1. Au₃Mg₄Ge (space group #123): DFT (r2SCAN) Re(ε) at 633 nm -29, ε″(633 nm) 11
2. Ni₈Zr₃Mg (space group #160): DFT (r2SCAN) Re(ε) at 633 nm -7.7, ε″(633 nm) 25
3. Ga₄Cu₂Sr₃ (space group #12): DFT (r2SCAN) Re(ε) at 633 nm -4.2, ε″(633 nm) 13
4. Ta₅Sb₄ (space group #87): DFT (r2SCAN) Re(ε) at 633 nm 3.1, ε″(633 nm) 20
5. Cu₄MgSc (space group #216): DFT (r2SCAN) Re(ε) at 633 nm -9.8, ε″(633 nm) 17
6. SnGaRhNiLa (space group #129): DFT (r2SCAN) Re(ε) at 633 nm -4.4, ε″(633 nm) 18
7. InPtMg₂La (space group #107): DFT (r2SCAN) Re(ε) at 633 nm -7.9, ε″(633 nm) 14
8. Zn₂V₅C₃ (space group #166): DFT (r2SCAN) Re(ε) at 633 nm 2.1, ε″(633 nm) 24
9. Sc6CoAl2 (space group P-62m): DFT (r2SCAN) Re(ε) at 633 nm -0.23, ε″(633 nm) 15
10. SrMg4Pt2 (space group P42/mnm): DFT (r2SCAN) Re(ε) at 633 nm -12, ε″(633 nm) 15
11. CaCuP (space group I41md): DFT (r2SCAN) Re(ε) at 633 nm 15, ε″(633 nm) 18
12. Cu₂AgTeSe (space group #11): DFT (r2SCAN) Re(ε) at 633 nm 4.5, ε″(633 nm) 1.1
13. GaPt₃Pd (space group #63): DFT (r2SCAN) Re(ε) at 633 nm -9.4, ε″(633 nm) 24
14. Ir₂V₄CN (space group #164): DFT (r2SCAN) Re(ε) at 633 nm -3.6, ε″(633 nm) 43
15. RhCrO₄ (space group #109): r2SCAN+U Re(ε) at 633 nm 2.9, ε″(633 nm) 4.2
16. AgBaS₅ (space group #15): r2SCAN+rVV10 Re(ε) at 633 nm 4.9, ε″(633 nm) 1.4
17. Sc3ZrGa12 (space group P4/mmm): DFT (r2SCAN) Re(ε) at 633 nm -4.9, ε″(633 nm) 33
18. In₁₁Mg (space group #123): DFT (r2SCAN) Re(ε) at 633 nm -42, ε″(633 nm) 16
19. InPd₈Ba₃ (space group #160): DFT (r2SCAN) Re(ε) at 633 nm -0.21, ε″(633 nm) 23
20. LaOs4Sb12 (space group Im-3): DFT (r2SCAN) Re(ε) at 633 nm 22, ε″(633 nm) 17
21. CuHf₄Si₃ (space group #25): DFT (r2SCAN) Re(ε) at 633 nm 5.0, ε″(633 nm) 20
22. Al₂PtRhCo₂Mn₂ (space group #115): DFT (r2SCAN) Re(ε) at 633 nm 11, ε″(633 nm) 16
23. RhGeO₄ (space group #109): DFT (r2SCAN) Re(ε) at 633 nm 6.1, ε″(633 nm) 2.3
24. AlNbAu₂ (space group #123): DFT (r2SCAN) Re(ε) at 633 nm 5.0, ε″(633 nm) 18